Simulation summary

Task: estimate the r²SCAN+rVV10 result for Ba3PN (P63/mmc, hexagonal).
Answer: formation energy from the elements -0.98 eV/atom

Q: What does r²SCAN give for LaCuAs2 (C2/m, monoclinic)?
A: The formation energy from the elements is -1.00 eV/atom.

Task: estimate the r²SCAN result for ordered NiSn0.25Ge0.75 (P21/m, monoclinic).
Answer: formation energy from the elements -0.23 eV/atom

Q: What does r²SCAN give for LuPaO4 (I41/amd, tetragonal)?
A: The formation energy from the elements is -3.98 eV/atom.

Task: estimate the r²SCAN result for OsAl12 (Im-3).
Answer: formation energy from the elements -0.15 eV/atom

Q: What does r²SCAN+rVV10 give for AgScSe2 (R-3m)?
A: The formation energy from the elements is -1.25 eV/atom.

Q: What does optB86b-vdW give for In3Te2Se2 (P-3m1, trigonal)?
A: The formation energy from the elements is -0.30 eV/atom.

Task: estimate the r²SCAN+rVV10 result for BaIn2As2 (P63/mmc, hexagonal).
Answer: formation energy from the elements -0.80 eV/atom

Q: What does r²SCAN+rVV10 give for Ba2Pd (R-3m, rhombohedral)?
A: The formation energy from the elements is -0.42 eV/atom.

Q: What does r²SCAN give for barium sulphate (R3m, rhombohedral)?
A: The formation energy from the elements is -2.37 eV/atom.
Experiment gives BaSO4 (barite, Pnma) a formation enthalpy of -1473 kJ/mol (298 K).

Q: What does r²SCAN give for InAlSiS4 (I222, orthorhombic)?
A: The formation energy from the elements is -0.89 eV/atom.

Q: What does r²SCAN give for Y2MgCu2 (P4/mbm)?
A: The formation energy from the elements is -0.23 eV/atom.

Q: What does r²SCAN give for LaScAu (Pnma, orthorhombic)?
A: The formation energy from the elements is -0.65 eV/atom.

Task: estimate the r²SCAN+rVV10 result for CaNiGe (Pnma, orthorhombic).
Answer: formation energy from the elements -0.55 eV/atom

Q: What does r²SCAN give for ReMnIr2 (Pmm2)?
A: The formation energy from the elements is -0.28 eV/atom.

Q: What does PBE give for CrB-type ScGa?
A: The formation energy from the elements is -0.60 eV/atom.